{"formula": "bare Pt(111)", "case": "surface Pt atom (bonded to H and 9 Pt; level with the adsorbate-free surface's top heavy atom; one of 4 alike) beside the adsorbed product of the step H2 → H* + H* (H2 dissociates at a bond to H), coverage 0.94 per nm²", "xc": "r2SCAN ΔSCF on r2SCAN+rVV10 geometries", "remark": "the program warned about the relaxation's electronic state; the product may have lower forms", "Pt 4f7/2 core-level binding energy (CLBE, Fermi-level reference, aligned to one measured peak) [eV]": 70.86, "ΔBE(Pt 4f7/2) vs. the substrate peak [eV]": -0.21, "Pt 4f7/2 initial-state shift vs. the substrate line [eV]": -0.41, "final-state relaxation term in BE(Pt 4f7/2) − BE(substrate Pt 4f7/2) [eV]": 0.20}
{"formula": "oxidation of the Si–Ge bond in SiGe (modeled as a Si(OH)₃-GeH₃ cluster) by H₂O₂ together with F⁻ in aqueous solution", "case": "3 further explicit waters, etchant at 1 mol/L, its parts already together, multistep oxidation", "xc": "LC-ωPBE-D3(BJ)/SMD//B3LYP-D4", "remark": "this method missed its lab check", "relative Gibbs energy of the post-reaction complex (25 °C, separated reactants as zero) [kJ/mol]": -466.9}
{"formula": "elementary step Ta(CH₃O)(NH₂)* → Ta(CH₃OH)(NH)* on the N termination of ε-TaN(101̄1)", "xc": "rev-vdW-DF2", "length of the breaking N-H bond in the transition state [Å]": 1.51, "O-H bond length in the transition state (forming bond) [Å]": 1.11, "absolute value of the transition-state imaginary frequency, frozen slab [1/cm]": 672, "net adsorbate charge at the transition state from Bader analysis [e]": 0.50, "E_ZPE(TS) − E_ZPE(IS) [eV]": -0.13}
{"formula": "clean amorphous Al₂O₃ surface", "case": "etch step CF3I(g) → CF3 (on 1 O) + I (on 1 Al), with the surface's O-Al and O-Al formed, and O-Al parted (CF3I breaking its C-I bond), 1.11 nm² cell", "xc": "r2SCAN+rVV10", "remark": "one patch of a glass that a learned potential made; charges from the smooth valence density", "net atomic charge of the reacting Al in the TS from Bader analysis [e]": 2.42, "net atomic charge of the reacting O in the TS from Bader analysis [e]": -1.66, "net atomic charge of the reacting C in the TS from Bader analysis [e]": 2.56, "net atomic charge of the reacting I in the TS from Bader analysis [e]": -0.62}
{"formula": "SiCl₄ on CO-precovered (5.7 nm⁻²) Ni-terminated δ-Ni₂Si(100), b<a<c", "case": "1.05 nm² cell", "xc": "rev-vdW-DF2", "remark": "this method missed its lab check on clean surfaces; it binds differently on the clean surface", "adsorption energy relative to that on the clean surface (positive = destabilized) [eV]": 0.44}
{"formula": "TiTaN₂", "sg": "I4₁/amd", "case": "migration of the Cd_N–V_N pair, an ordered alloy", "xc": "PBEsol on r2SCAN geometries", "remark": "not checked against measurements", "binding energy of the solute–vacancy pair (positive values mean binding) [eV]": 0.96}
{"formula": "NH₄⁺-assisted Ge–Si cleavage by aqueous HF₂⁻ in the GeH(SiH₃)(OH)-SiH₃ model of SiGe", "case": "3 further explicit waters, etchant at 1 mol/L, its parts already together, an alternative to the lowest path found, direct path with no adduct", "xc": "LC-ωPBE-D3(BJ)/SMD//B3LYP-D4", "remark": "this method missed its lab check; ωB97M-V's barriers for Ge and SiGe are far above those from measured etch rates", "ΔG‡ at 25 °C (maximum rise in G from the reactants or any prior minimum) [kJ/mol]": 165.0}
{"formula": "N on O's site near the interface of amorphous SiO₂ on amorphous InGaZnO₄ (model 2)", "case": "1.5 Å into the amorphous InGaZnO4 from interface 1", "xc": "DFT-HSE06", "remark": "one site in one model; shallow levels aren't counted; includes a wider rearrangement of the stack; a more oxidized form may be more stable", "most stable defect charge state with the Fermi energy at the amorphous InGaZnO₄ valence-band edge [e]": 5}
{"formula": "As₂Se₃ glass", "case": "reaction As-Se + H2 → As-H + H-Se of one molecule with one As-Se bond, at one 2.44 Å bond picked for a low transition state, with the attacked As bonded to 3 Se, and the leaving Se to 2 As at an angle of 84° to the bond", "xc": "r2SCAN on r2SCAN+rVV10 geometries", "remark": "the same calculation in r2SCAN+rVV10 missed its lab check on reaction energies; a learned potential made the glass", "energy of the product minus that of the free molecule plus the empty glass [eV]": 0.37}
{"formula": "gallium nitride (GaN)", "case": "(S_N + Zn_Ga) complex, charge 0, Cs symmetry, local vibrational mode: the 3rd highest of 3, in a phonon gap", "xc": "HSE06 at r2SCAN's lattice", "remark": "its lab check passed, but had no case like this", "harmonic vibrational wavenumber [1/cm]": 382}
{"formula": "Si(001)-(2×1):H", "case": "neutral In atom on Si's site, 2.36 nm² cell", "xc": "r2SCAN+rVV10", "Hirshfeld charge of the In atom (in the sixth atomic layer) [e]": 0.09, "Hirshfeld charge of the In atom (in the ninth atomic layer) [e]": 0.09, "Hirshfeld charge of the In atom (in the top atomic layer, without that site's H) [e]": 0.22}
{"formula": "a shorted capacitor of polar (Pca21) Hf0.5Zr0.5O2 (001) between Zr-ended ZrB2(0001) electrodes", "case": "8 cation planes thick, ordered alloy, AlB2-type ZrB2 strained to fit the film, abrupt single-domain model, polarization counted from cubic fluorite, polarized from bottom to top, with one O moved from the film's outermost layer into the electrode at the bottom interface, one per 79 Å², neutral cell, planes counted from the interface that the polarization points away from", "xc": "r2SCAN+rVV10", "remark": "not checked against measurements; the film became distorted at an interface", "cation ⟨q_Bader⟩ in cation layer 7 [e]": 2.54, "cation ⟨q_Bader⟩ in cation layer 8 [e]": 2.00}